Computed values

crystal, symmetry, functional, interband ε2 (0.5 eV), interband ε2 (0.75 eV), interband ε2 (1 eV), interband ε2 (1.25 eV), interband ε2 (1.5 eV), interband ε2 (2 eV)
intermetallic FeCo6, R-3m, r²SCAN, 35, 23, 15, 8.4, 7.4, 12